Calculated properties

In5 La4 Y1 (space group P4/mmm) by PET-OMat-S (machine-learned potential) → volume 30.2 Å^3/atom
Ca1 P1 Zn1 (space group C2/m) by PET-OMat-S (machine-learned potential) → formation energy from the elements -0.77 eV/atom
SrAuSbSe3 (space group P21/m) by DFT-PBEsol → θ$_{D}$ from elastic constants 193.0 K
Mg2 Si1 Zn1, (010)-oriented film, ca. 8 Å thick, in the ordered crystal's own setting, outermost Mg sites occupied by Al by DFT-HSE06 → WF 4.09 eV
Ga3 Nb5 (101) (space group I4/mcm), 9.0 Å slab by r²SCAN+SOC → WF 4.06 eV
ordered Mg$_{0.4}$Cd$_{0.2}$Zn$_{0.4}$Te (space group I-4m2) by DFT-PBEsol → formation energy from the elements -0.55 eV/atom
L12 VPd$_{3}$, lanthanum-for-vanadium substitution (La$_{\mathrm{V}}$), 1 in every 8 substituted by optB88-vdW → density of electronic states g(E) within roughly 0.4 eV on either side of the Fermi level 0.954 states/eV per atom, spin polarisation of the electronic states near the Fermi level 69.06 %, largest local magnetic moment (spin contribution) 1.501 Bohr magnetons
CaTi2WO8 (space group C2/m), (110) surface, 14.1 Å film by DFT (LDA) (remark: doubtful: it includes the strain energy of another functional's geometry) → surface formation energy 1.10 J/m2
C2 Si1 Ta2 Ti1 (space group I4mm), neutral vacancy on the tantalum sublattice (V$_{\mathrm{Ta}}$) (5-fold site), 30-atom simulation cell by HSE12s → density of electronic states g(E) within roughly 0.4 eV on either side of the Fermi level 0.281 states/eV per atom
Gd1 Te3, ultrathin sheet by DFT-PBEsol (remark: doubtful) → WF 4.81 eV
Li1 O6 Sc1 Ti2 (space group Pmc2$_{1}$), zinc-for-lithium substitution (Zn$_{\mathrm{Li}}$), 1 in every 4 substituted by DFT-r2SCAN → energy of substitution 2.82 eV
In1 Ta3 (space group Pm-3n), silver-for-indium substitution (Ag$_{\mathrm{In}}$), 1 in every 8 substituted by rev-vdW-DF2 (remark: doubtful: it includes the strain energy of another functional's geometry) → energy of substitution 0.57 eV
Nb2Ru6B (space group Fm-3m), Ta substituting for Nb, 1 in 8 by DFT-r2SCAN → density of electronic states g(E) within roughly 0.4 eV on either side of the Fermi level 0.657 states/eV per atom
ordered In$_{0.5}$Al$_{0.5}$S (110) (space group C2/m), 10.1 Å slab by DFT-HSE06 → calculated band gap 0.84 eV
ordered In$_{0.375}$Ga$_{0.5}$Al$_{0.125}$Sb (space group Cm) by BEEF-vdW → calculated E$_{LUMO}$ − E$_{HOMO}$ 0.000 eV
ordered In$_{0.8}$Ga$_{0.2}$As$_{0.8}$Sb$_{0.2}$ (space group Cm), neutral vacancy on the arsenic sublattice (V$_{\mathrm{As}}$) (site 2 of 4), 30-atom supercell, referenced to the pure elements by vdW-DF2 (remark: doubtful: it includes the strain energy of another functional's geometry) → energy of formation 1.14 eV
LaInAl (space group P31m), Ge substituting for In, 1 in 9 by DFT-r2SCAN → a-axis length 7.737 angstrom, length of lattice vector c 4.557 angstrom, mean distance between the dopant and its 4 nearest neighbours 2.990 angstrom, ΔV$_{atom}$/V$_{atom}$ -0.661 %
CdZn2Te3 (space group Cmc21), (100) surface, 19.7 Å film by DFT-HSE06 → surface formation energy 0.22 J/m2
ordered Sn$_{0.2}$Ge$_{0.8}$S$_{0.8}$Se$_{0.2}$ (space group Cm), neutral vacancy on the sulfur sublattice (V$_{\mathrm{S}}$) (site 4 of 4), 30-atom supercell, referenced to the pure elements by DFT (LDA) (remark: doubtful: it includes the strain energy of another functional's geometry) → energy of formation 2.25 eV
Na2MnGeO4 (space group Pc), Fe substituting for Mn, 1 in 4 by BEEF-vdW (remark: doubtful: it includes the strain energy of another functional's geometry) → energy of substitution 1.28 eV
Y2Pt6P (space group C2/m) by DFT-HSE06 → density of electronic states g(E) within roughly 0.4 eV on either side of the Fermi level 0.280 states/eV per atom, G$_{VRH}$ 59.26 GPa, Young's modulus E in the Hill approximation 160.1 GPa, VRH Poisson's ratio 0.351
ordered In$_{0.375}$Ga$_{0.625}$As (space group R3m), neutral vacancy on the arsenic sublattice (V$_{\mathrm{As}}$) (site 3 of 8), 48-atom simulation cell by DFT-r2SCAN (remark: doubtful: the cells may differ in a second way, such as a distortion that only some of them made, so their differences needn't come from the stated change) → mean outward displacement of first-shell atoms from the defect site -0.168 angstrom, maximum displacement of a host atom from its unrelaxed position 0.625 angstrom
Ag1 Nb1 Pd14 (space group P4/mmm), platinum-for-palladium substitution (Pt$_{\mathrm{Pd}}$) (site 1 of 5), 1 in every 28 substituted by DFT-r2SCAN → density of electronic states g(E) within roughly 0.4 eV on either side of the Fermi level 1.009 states/eV per atom
In8PAs6Sb (space group Cm), Ti substituting for In (site 8 of 8), 1 in 16 by DFT-HSE06 → calculated largest energy gap near the Fermi level 0.373 eV, calculated E$_{LUMO}$ − E$_{HOMO}$ 0.373 eV, net μ$_{spin}$ per cell 1 Bohr magnetons, largest local magnetic moment (spin contribution) 0.890 Bohr magnetons